Calculated properties

Compound, Space group, Case, Method, Remark, Result
one Si atom on free-standing pristine monolayer 1H-WSe2, -, where it lands, HSE06-D3(BJ) on r2SCAN+rVV10 geometries, -, total magnetic moment μ_tot (spin contribution) 2 μ_B; calculated HOMO–LUMO gap at the Γ point in a periodic sheet of 81 atoms 1.41 eV
HfO2, Pca21, "In on Hf's site, charge 0, spin 1/2, about C1 symmetry, nucleus: In with 7 O at 2.07 to 2.47 Å, part of the defect, 2.47 Å from the atom with the most spin", DD-PBE0 on HSE06 geometries, "a lower, rearranged state exists; the electron may be partly the host's own; the isotropic part lacks core polarization", "isotropic part of the ¹¹⁵In hyperfine interaction -97.4 MHz; axial component of the ¹¹⁵In hyperfine tensor, (A∥ − a_iso)/2 2.45 MHz"
bulk solid ZrF4, C2/c, etch reaction ZrF4(s) + 2 CH3COOH(g) → ZrF2(CH3COO)2(g) + 2 HF(g), r2SCAN+rVV10, -, overall reaction energy per removed atom 2.76 eV
adsorbate-free Cu(111), -, "reaction O2 → O* + O* (dissociative adsorption), 0.88 nm² cell", r2SCAN+rVV10, -, transition-state interatomic distance of the O–O bond broken in the reaction 1.68 Å; lower-bound estimate of the transition structure's imaginary frequency 432 cm-1